DFT results

Q: What does revTPSS give for Mg₅Au₆Ga in C2/m (remark: doubtful)?
A: The density of states N(E) averaged over approximately EF ± 0.4 eV is 0.327 states/eV per atom.

Q: What does r²SCAN give for a neutral Sc-on-Nb antisite in ScNbSi in I4/mmm (30-atom cell, from the pure elements)?
A: The ΔEf is 0.15 eV.

Task: estimate the r2SCAN+rVV10 result for FeCo4Pd5PtCu in Pm.
Answer: net magnetization 1.13 μ_B/atom

Task: estimate the PET-MAD-S 1.6 (machine-learned potential) result for La2Au2CuPt3 in Cm.
Answer: ΔHf -0.75 eV atom⁻¹

Task: estimate the r²SCAN result for Ge substituting for Te in kotulskite (PdTe) in P63/mmc (1 in 16).
Answer: length of lattice vector a 4.158 Å, unit-cell parameter c 5.735 Å, average distance from the dopant site to its 6 nearest neighbors 2.648 Å and ΔV/V (per-atom volumes) -1.193 %

Q: What does r²SCAN give for a Co-on-Fe substitution (14-fold site) in NbV₄Fe₅ in P4/mmm (1 in 20) (remark: doubtful)?
A: The length of lattice vector a is 2.938 Å, the unit-cell parameter c is 15.05 Å, the average distance from the dopant site to its 14 nearest neighbors is 2.708 Å and the ΔV/V (per-atom volumes) is -0.590 %.

Q: What does HSE06 give for K₆O₂Se (112̄0) in P3̄1m (3.4 Å film)?
A: The calculated direct gap Eg,dir is 1.648 eV.

Task: estimate the RS-DDH result for a neutral Cu interstitial defect in Lu₂GeSiO₇ in Cm (33-atom cell).
Answer: calculated electronic gap between occupied and empty levels 2.364 eV, net spin magnetisation per cell 1 Bohr magnetons and max. atomic spin moment ms 0.093 Bohr magnetons

Q: What does r²SCAN give for KNa₂YBr₃Cl₃ in P1?
A: The ΔHf is -2.22 eV atom⁻¹.

Q: What does r²SCAN give for RbBeCl₃ (010) in Cmc2₁ (20.6 Å film)?
A: The surface energy per unit area is 0.11 J/m2.

Q: What does r²SCAN give for B₅P₂AsBi₂ in P1?
A: The B0 is 124 GPa.

Task: estimate the HSE06 result for Pd₄Pt₄In in I4/mmm.
Answer: calculated band gap 0.00 eV